DFT results

Task: estimate the MACE-MPA-0 (machine-learned potential) result for L12 Pd3Sn (under biaxial strain of +3% in the (110) plane).
Answer: lowest optical phonon at the zone centre (negative if imaginary) 82.59 cm⁻¹

Task: estimate the vdW-DF-cx result for trigonal MgZn3Se2Te2 [No. 156].
Answer: formation energy -0.6 eV/atom

Task: estimate the LDA result for TiNbSi [P4/nmm].
Answer: density of states within about 0.2 eV of the Fermi level 0.603 states/eV per atom

Task: estimate the HSE06 result for ScRuCo2C [P4/mmm] (+2% biaxial strain in the (001) plane) (remark: doubtful).
Answer: energy relative to the unstrained cell 11.02 meV/atom and mean in-plane stress, positive in tension 7.108 GPa

Task: estimate the HSEsol result for orthorhombic Y2ScIn2 [No. 71].
Answer: calculated band gap 0.0 eV

Task: estimate the HSE06 result for tetragonal Ti4AlGe [No. 97].
Answer: volume 16 Å³/atom

Task: estimate the PBEsol result for CsCl-type RhIn (under biaxial strain of -0.8% in the (110) plane).
Answer: density of states within about 0.2 eV of the Fermi level 0.598 states/eV per atom, mean Fermi velocity 4.054 10⁵ m/s, energy relative to the unstrained cell 1.626 meV/atom and mean in-plane stress, positive in tension -2.124 GPa

Task: estimate the r2SCAN result for tetragonal NaZn2AlO4 [No. 121].
Answer: formation energy -2.2 eV/atom